Calculated properties

Task: estimate the PBEsol result for monoclinic AsNaRh (P2_1/c).
Answer: density 6.02 g/cm³ and states at Fermi level 0.04 per eV per atom

Task: estimate the r²SCAN+U result for rhombohedral F6FeKNi (R-3m).
Answer: formation energy -2.63 eV/atom

Q: What does PBE give for Nd2ScSi2 (P4/mbm)?
A: The density is 5.37 g/cm³, the energy above competing phases is -17 meV/atom and the states at Fermi level is 0.85 per eV per atom.

Task: estimate the PBE+U result for CoMn2F6 (C2/m).
Answer: formation energy -2.78 eV/atom